First-principles data

With rev-vdW-DF2//r2SCAN+rVV10, we obtain for the reaction H(surface) + 1/2 I2(g) → I(surface) + 1/2 H2(g) on Si(111), with one H on each top Si atom, after replacing 0.9 H per nm² by I (1.15 nm² cell) (remark: r2SCAN+rVV10 missed its lab check on metals) a mean energy of reaction for building up this coverage from zero of -1.01 eV.

Calculations on the reaction OH(surface) + HF(g) → F(surface) + H2O(g) on a-HfO₂, initial OH density 6.7 nm⁻², OH → F exchange 3.3 nm⁻² (1.20 nm² surface cell) with (RPA+rSE)@PBEsol//r2SCAN+rVV10 (remark: not checked against measurements; a rebuilt layer, which a real surface needn't reach; one patch of a glass that a learned potential made; rSE may overbind here) yield a mean energy of reaction for building up this coverage from zero of -0.53 eV.